Simulation summary

PbLa3VO8 (space group Cmcm), temperature: 300 K / r²SCAN / κ_lat (a axis): 3.1 W m⁻¹ K⁻¹ / κph ∥ b: 1.2 W m⁻¹ K⁻¹ / κL along c: 2.5 W m⁻¹ K⁻¹
LaAlO3 (space group Cmcm), at 600 K / r²SCAN / lattice thermal conductivity: 2.2 W m⁻¹ K⁻¹ / monoisotopic lattice thermal conductivity: 2.2 W m⁻¹ K⁻¹ / polycrystalline lattice thermal conductivity (100 nm grain size): 1.8 W m⁻¹ K⁻¹ / lattice contribution to the thermal diffusivity: 0.87 mm²/s / heat capacity at constant volume (Cv): 2.55 MJ/(m³ K) / heat-capacity-weighted anharmonic linewidth (% of frequency): 5.2